First-principles data

1. triclinic AgSBr3 (P-1): r2SCAN+rVV10 states at the Fermi level 0.28 per eV per atom
2. monoclinic Ag3Te2Cl2 (C2/m): r2SCAN+rVV10 energy of formation -0.37 eV per atom
3. MgCoBr4 (C2/m): r2SCAN+U+rVV10 electron mass within layers 31 m_e, electron density of states mass 18 m_e, effective density of conduction states at 300 K 2e+21 per cm³, distance to the next conduction band of its spin 0.45 eV, hole mass 1.2 m_e, hole mass within layers 0.91 m_e
4. tetragonal MgTiCu4Al2 (P4/mmm): r2SCAN resistivity times mean free path along worst axis 19.5 ×10⁻¹⁶ Ω m²